First-principles data

[r2SCAN+rVV10] monoclinic BiSbTe3 (space group P2/m), B(Te) center, ordered alloy, 2n, first shell of 1 Sb plus 2 Bi averaging 3.04 Å: B–Te nearest-neighbour bond length for charge -1 = 2.29 Å, distance of the B atom from the lattice site, charge -1 = 0.37 Å, B–Te nearest-neighbour bond length for charge -3 = 2.27 Å, distance of the B atom from the lattice site, charge -3 = 0.50 Å